Simulation summary

With r²SCAN+rVV10, we obtain for PuSbCl6 (space group R-3) an electron density of states mass of 3.7 m_e, an effective density of conduction states at 300 K of 1.8e+20 per cm³, a distance to the next conduction band of its spin of 0.01 eV, a distance to the conduction bottom of the other spin of 1.37 eV, a hole density of states mass of 23 m_e and an effective density of valence states at 300 K of 2.9e+21 per cm³.

With DFT (r2SCAN), we obtain for Ba2MgPt2In3 (space group Cm, #8) a permittivity at 633 nm (ε1) of -1.3 and a permittivity at 633 nm (ε2) of 14.

With DFT (r2SCAN), we obtain for TiV3In2C2 (space group P3m1) a volume of 13.7 Å³/atom.

Calculations on RbAuF6 (space group R-3, #148) with hybrid DFT (HSE06) yield a calculated band gap of 4.52 eV.

With DFT (r2SCAN), we obtain for Cu2CoSn3S8 (space group R-3m, #166) a volume of 19.4 Å³/atom.

With DFT (r2SCAN), we obtain for AlMo4Te4Se4 (space group F-43m, #216) a calculated band gap of 0.35 eV.

Calculations on Co2IrPd (space group P4/mmm, #123) with DFT (r2SCAN) (remark: metallic, and in good metals electrons carry most of the heat) yield a bulk over shear modulus of 2.12, a longitudinal sound speed of 5.18 km/s, a transverse sound speed of 2.79 km/s, a mean sound speed of 3.11 km/s, a Debye temperature of 393 K and a minimum lattice thermal conductivity of 1.1 W/(m K).

Calculations on Ca2Ir2Ga (space group Immm, #71) with DFT (r2SCAN) yield an elastic constant (C44) of 24.9 GPa, an elastic constant (C55) of 42.5 GPa and an elastic constant (C66) of 58.9 GPa.